Simulation summary

Sr2InIrO6 (space group C2/m) was studied in DFT (r2SCAN), where its site magnetic moment (max.) equals 0.81 Bohr magnetons, its magnetization equals 0.00 T and its E(lowest non-FM order) − E(FM) equals -20 meV per magnetic atom.
Within DFT (r2SCAN), CoWN2 (space group P63mc) is found to have a site magnetic moment (max.) of 2.14 Bohr magnetons, a magnetization of 0.00 T, an absolute value of the spin polarization at E_F of 0.0 % and an E(lowest non-FM order) − E(FM) of -9 meV per magnetic atom.
Rb2NaMnF6 (space group I4/mmm) was studied in DFT (PBE), where its site magnetic moment (max.) equals 3.19 Bohr magnetons, its magnetization equals 0.29 T and its E(lowest non-FM order) − E(FM) equals 0.0 meV per magnetic atom.
Within DFT (r2SCAN), MnV2O7 (space group R-3) is found to have a site magnetic moment (max.) of 2.43 Bohr magnetons, a magnetization of 0.00 T and an E(lowest non-FM order) − E(FM) of -1 meV per magnetic atom.
LiCrSe2 (space group R-3m) was studied in DFT (PBE), where its site magnetic moment (max.) equals 2.80 Bohr magnetons, its magnetization equals 0.00 T and its E(lowest non-FM order) − E(FM) equals -5 meV per magnetic atom.
Within r²SCAN+U, Ba2FeAuO6 (space group Fm-3m) is found to have a site magnetic moment (max.) of 3.81 Bohr magnetons, a magnetization of 0.00 T and an E(lowest non-FM order) − E(FM) of -152 meV per magnetic atom.
Mg2ZrI6 (space group P-3m1) was studied in r²SCAN+rVV10, where its site magnetic moment (max.) equals 0.97 Bohr magnetons, its magnetization equals 0.00 T and its E(lowest non-FM order) − E(FM) equals -66 meV per magnetic atom.
ZrAuCd (space group P-62m) was studied in DFT (r2SCAN), where its site magnetic moment (max.) equals 0.31 Bohr magnetons, its magnetization equals 0.11 T, its absolute value of the spin polarization at E_F equals 39 % and its E(lowest non-FM order) − E(FM) equals 5 meV per magnetic atom.
MnF4 (space group I4/mmm) was studied in DFT (PBE), where its site magnetic moment (max.) equals 2.28 Bohr magnetons, its magnetization equals 0.48 T, its absolute value of the spin polarization at E_F equals 100 % and its E(lowest non-FM order) − E(FM) equals 14 meV per magnetic atom.
NpPt15Al4 (space group P4/m) was studied in DFT (r2SCAN) (remark: the magnetic order is undecided), where its site magnetic moment (max.) equals 2.86 Bohr magnetons, its magnetization equals 0.00 T, its absolute value of the spin polarization at E_F equals 0.0 % and its E(lowest non-FM order) − E(FM) equals -4 meV per magnetic atom.
Within r²SCAN+U+rVV10, Mn2O2(SeO4) (space group C2) is found to have a site magnetic moment (max.) of 3.28 Bohr magnetons, a magnetization of 0.00 T and an E(lowest non-FM order) − E(FM) of -51 meV per magnetic atom.
Within DFT (PBE), GaVWO6 (space group P42nm) is found to have a site magnetic moment (max.) of 1.26 Bohr magnetons, a magnetization of 0.00 T, an absolute value of the spin polarization at E_F of 0.0 % and an E(lowest non-FM order) − E(FM) of -1 meV per magnetic atom.